First-principles data

DD-RSH-CAM run on tetragonal lead titanate (P4mm), interstitial W atom (remark: a lower state may be missing; an unsure finite-size correction; the guest may have taken a host atom's site; this method missed its lab check on levels) finished: no-phonon line energy for electron trapping by the defect in charge state +6 = 2.01 eV, dFC (electron capture, initial charge state +6) = 0.81 eV, average phonon energy ⟨ħω⟩ for electron trapping at a defect of charge +6 = 69 meV, lower-bound estimate of the Huang–Rhys parameter S for electron trapping in charge state +6 = 11.8, classical electron capture barrier ΔEb (initial charge +6) = 0.45 eV, PL band maximum ħω_max for radiative capture of a CBM electron in charge state +6 = 1.21 eV
HSE06 hybrid DFT run on diamond (carbon), interstitial Si atom (remark: a lower state may be missing; not converged with the cell's size; this method missed its lab check on levels) finished: 0–0 transition energy for hole capture starting from charge state -1 = 2.93 eV, Franck–Condon shift for hole capture at charge -1 = 0.20 eV, ⟨ħω⟩ (h⁺ capture, initial q = -1) = 133 meV, HR factor S, lower limit (h⁺ capture, charge state -1) = 1.5, classical barrier height Eb for nonradiative h⁺ capture at q = -1 = 9.37 eV, emission peak energy for radiative hole capture in charge state -1 = 2.74 eV
DD-RSH-CAM run on zinc blende Ge0.5Si0.5, Se substituting for Ge finished: no-phonon line energy for electron trapping by the defect in charge state +2 = 0.65 eV
HSE06 hybrid DFT run on 2H-tungsten disulfide (P63/mmc), Pb substituting for W finished: 0–0 transition energy for hole capture starting from charge state -2 = 1.07 eV, Franck–Condon shift for hole capture at charge -2 = 0.05 eV, emission peak energy for radiative hole capture in charge state -2 = 1.02 eV, free-to-bound emission linewidth at 300 K (hole capture in charge state -2) = 0.12 eV
DD-RSH-CAM run on 4H-SiC (P63mc), interstitial Cl (remark: a lower state may be missing; a charge may not be stable; this method missed its lab check on levels) finished: 0–0 transition energy for hole capture starting from charge state -1 = 3.01 eV, Franck–Condon shift for hole capture at charge -1 = 0.37 eV, ⟨ħω⟩ (h⁺ capture, initial q = -1) = 85 meV, HR factor S, lower limit (h⁺ capture, charge state -1) = 4.3, classical barrier height Eb for nonradiative h⁺ capture at q = -1 = 4.77 eV, emission peak energy for radiative hole capture in charge state -1 = 2.65 eV
DD-RSH-CAM run on cubic yttrium oxide, N substituting for O (remark: this method missed its lab check on levels) finished: 0–0 transition energy for hole capture starting from charge state -1 = 3.66 eV, Franck–Condon shift for hole capture at charge -1 = 1.18 eV, ⟨ħω⟩ (h⁺ capture, initial q = -1) = 54 meV, HR factor S, lower limit (h⁺ capture, charge state -1) = 22.0, classical barrier height Eb for nonradiative h⁺ capture at q = -1 = 1.31 eV, emission peak energy for radiative hole capture in charge state -1 = 2.49 eV
r²SCAN with HSE06 band edges run on YAG (YAG), interstitial P atom (remark: a lower state may be missing) finished: 0–0 transition energy for hole capture starting from charge state -1 = 4.17 eV, Franck–Condon shift for hole capture at charge -1 = 1.29 eV, ⟨ħω⟩ (h⁺ capture, initial q = -1) = 60 meV, HR factor S, lower limit (h⁺ capture, charge state -1) = 21.5, classical barrier height Eb for nonradiative h⁺ capture at q = -1 = 1.61 eV, free-to-bound emission linewidth at 300 K (hole capture in charge state -1) = 0.72 eV
DD-RSH-CAM run on monoclinic hafnium oxide (P21/c), Mo substituting for Hf finished: no-phonon line energy for electron trapping by the defect in charge state +1 = 3.75 eV, dFC (electron capture, initial charge state +1) = 1.17 eV, average phonon energy ⟨ħω⟩ for electron trapping at a defect of charge +1 = 84 meV, lower-bound estimate of the Huang–Rhys parameter S for electron trapping in charge state +1 = 13.9, classical electron capture barrier ΔEb (initial charge +1) = 1.42 eV, PL band maximum ħω_max for radiative capture of a CBM electron in charge state +1 = 2.58 eV